With transition-state theory on ωB97M-V//r²SCAN+rVV10, we obtain for 3-hexyne adsorbed on amorphous Al2O3 surface with an OH density of 7.2 nm⁻² (1.11 nm² slab cell, gas phase at 10 Pa) (remark: not checked against measurements; includes a surface proton's move; one patch of a glass that a learned potential made; the slab has a lower form) a log10 of the equilibrium site occupancy (fraction of sites) by the intact molecule at 250 °C, neglecting reactions of -5.5.
Calculations on (cyclopentadienyl)tris(dimethylamido)hafnium adsorbed on a full inhibitor layer of methanesulfonic acid (bound by MeSO3H + OH* → CH3SO3* + H2O; 3.4 per nm²), less one molecule per cell, on amorphous SiO2 surface with an OH density of 4.1 nm⁻² (1.45 nm² slab cell, gas phase at 10 Pa) with transition-state theory on optB88-vdW//r²SCAN+rVV10 (remark: not checked against measurements; one patch of a glass that a learned potential made; the slab has a lower form; with estimated vibrations) yield a log10 of the equilibrium site occupancy (fraction of sites) by the intact molecule at 250 °C, neglecting reactions of -6.1.
With transition-state theory on HSE06-D3(BJ)//r²SCAN+rVV10, we obtain for MoOF4 adsorbed on a full inhibitor layer of acetic acid (bound by AcOH + NH2* → C2H3O2* + NH3; 4.3 per nm²) on amorphous Si3N4 with 4.3 NH2 and 4.3 NH per nm² (1.16 nm² cell, gas at 10 Pa) (remark: not checked against measurements; one patch of a glass that a learned potential made; the slab has a lower form; with estimated vibrations) a log10 of the equilibrium site occupancy (fraction of sites) by the intact molecule at 400 °C, neglecting reactions of -3.4.
With transition-state theory on rev-vdW-DF2//r²SCAN+rVV10, we obtain for (1-ethyl-1,4-cyclohexadiene)(ethylbenzene)ruthenium adsorbed on clean Ru(0001) surface (1.01 nm² slab cell, gas phase at 10 Pa) (remark: this method missed its lab check on desorption; crowded by its periodic images; the adsorbed molecule has a nearly broken bond) a log10 of the equilibrium site occupancy (fraction of sites) by the intact molecule at 250 °C, neglecting reactions of 0.0.
Calculations on tetrakis(dimethylamido)hafnium adsorbed on a full inhibitor layer of acetic acid (bound by AcOH → C2H3O2* + ½ H2; 5.6 per nm²), less one molecule per cell, on pristine (100) surface of TiN (1.78 nm² slab cell, gas phase at 10 Pa) with transition-state theory on rev-vdW-DF2//r²SCAN+rVV10 (remark: not checked against measurements; its electronic state is in doubt; with estimated vibrations) yield a log10 of the equilibrium site occupancy (fraction of sites) by the intact molecule at 250 °C, neglecting reactions of -6.8.
Calculations on MoOF4 adsorbed on a full inhibitor layer of acetylacetone (enol) (bound by Hacac → C5H7O2* + ½ H2; 3.3 per nm²), less one molecule per cell, on clean Mo(110) surface (1.54 nm² slab cell, gas phase at 10 Pa) with transition-state theory on optB88-vdW//r²SCAN+rVV10 (remark: not checked against measurements; its electronic state is in doubt; with estimated vibrations) yield a log10 of the equilibrium site occupancy (fraction of sites) by the intact molecule at 400 °C, neglecting reactions of 0.0.
Calculations on methoxo(methyl)bis(methylcyclopentadienyl)hafnium adsorbed on a full inhibitor layer of pyridine (bound by pyridine → C5H4N* + ½ H2; 4.7 per nm²) on clean W(110) surface (1.48 nm² slab cell, gas phase at 10 Pa) with transition-state theory on r²SCAN+rVV10 (remark: not checked against measurements; with estimated vibrations) yield a log10 of the equilibrium site occupancy (fraction of sites) by the intact molecule at 250 °C, neglecting reactions of -9.0.
Calculations on AsH3 adsorbed on amorphous Si2N2O with 1.7 NH2, 3.4 OH and 3.4 NH per nm² (1.18 nm² cell, gas at 10 Pa) with transition-state theory on rev-vdW-DF2//r²SCAN+rVV10 (remark: not checked against measurements; one patch of a glass that a learned potential made; the slab has a lower form) yield a log10 of the equilibrium site occupancy (fraction of sites) by the intact molecule at 250 °C, neglecting reactions of -8.8.
Calculations on tetrakis(tert-butoxo)hafnium adsorbed on a full inhibitor layer of acetylacetone (enol) (bound by Hacac → C5H7O2* + ½ H2; 2.7 per nm²), less one molecule per cell, on bare Cu(111) (1.48 nm² cell, gas at 10 Pa) with transition-state theory on optB88-vdW//r²SCAN+rVV10 (remark: not checked against measurements; the inhibitors move aside, over an unknown barrier; with estimated vibrations) yield a log10 of the equilibrium site occupancy (fraction of sites) by the intact molecule at 250 °C, neglecting reactions of -4.9.
With transition-state theory on HSE06-D3(BJ)//r²SCAN+rVV10, we obtain for PH3 adsorbed on bare Si0.5Ge0.5(100), with buckled dimers (p(2×2)) (1.22 nm² cell, gas at 10 Pa) (remark: not checked against measurements; one random arrangement of the alloy) a log10 of the equilibrium site occupancy (fraction of sites) by the intact molecule at 250 °C, neglecting reactions of 0.0.
With transition-state theory on r²SCAN+rVV10, we obtain for MoO2Cl2 adsorbed on a full inhibitor layer of acetylacetone (enol) (bound by Hacac + OH* → C5H7O2* + H2O; 3.3 per nm²), less one molecule per cell, on amorphous HfO2 surface with an OH density of 6.7 nm⁻² (1.19 nm² slab cell, gas phase at 10 Pa) (remark: not checked against measurements; one patch of a glass that a learned potential made; with estimated vibrations) a log10 of the equilibrium site occupancy (fraction of sites) by the intact molecule at 400 °C, neglecting reactions of -4.7.
Calculations on tetrakis(dimethylamido)hafnium adsorbed on a full inhibitor layer of (dimethylamino)trimethylsilane (bound by SiMe3(NMe2) + H* → SiC3H9* + C2H7N; 3.4 per nm²), less one molecule per cell, on amorphous TiO2 with 4.1 OH per nm² (1.46 nm² cell, gas at 10 Pa) with transition-state theory on HSE06-D3(BJ)//r²SCAN+rVV10 (remark: not checked against measurements; one patch of a glass that a learned potential made; with estimated vibrations) yield a log10 of the equilibrium site occupancy (fraction of sites) by the intact molecule at 250 °C, neglecting reactions of -6.8.